Calculated properties

r2SCAN+rVV10 with its own Born charges and ε∞ gives rutile TiO2:Zn (1 Zn_Ti + 1 Zn_i per 8 f.u.) (minimum-energy configuration among those tried, relaxed to σ = 0, SG P1, ideal rutile axes a ≤ b, one domain, 0 K, constant strain) (remark: this method missed its lab check; functionals give different forms of the rutile cell; a very soft mode makes the permittivity uncertain along one axis; functionals disagree over twofold along one direction; functionals disagree on whether it's polar; the cell is polar, so this may be a frozen ferroelectric's response; undoped rutile TiO2 comes out much too soft) a total (electronic + ionic) dielectric constant along a of 149, a static relative permittivity along the b axis of 103 and a static dielectric constant along c of 115.
PBEsol predicts that Ruddlesden-Popper Sr5Zr4O13 (stress-free, space group Cmc21, the ideal Ruddlesden-Popper cell's axes a ≤ b, single domain at 0 K and fixed strain) (remark: not checked against measurements; the cell is polar, so this may be a frozen ferroelectric's response) has a total (electronic + ionic) dielectric constant along a of 34.0, a static relative permittivity along the b axis of 34.0 and a static dielectric constant along c of 24.7.